First-principles data

Formula & Space group & System & Method & Remark & Substitutional energy [eV] \\
\hline
CuZnP2O7 & No. 5 & As-on-O substitution (site 1 of 4), 1-in-28 replacement & SevenNet-l3i5 (machine-learned potential) & - & 4.53 \\
Sc2CdSnO6 & No. 146 & Zr-on-Sc substitution (site 2 of 2), 1-in-8 replacement & hybrid DFT (HSE06) & doubtful: it includes the strain energy of another functional's geometry & 1.58 \\
SrSi6 & No. 63 & Al-on-Si substitution (site 2 of 3), 1-in-36 replacement & DFT (PBEsol) & - & -0.03 \\
TaS2 (tantalum disulphide) & No. 166 & Au-on-Ta substitution, 1-in-8 replacement & hybrid DFT (HSE06) & doubtful: it includes the strain energy of another functional's geometry & 4.85 \\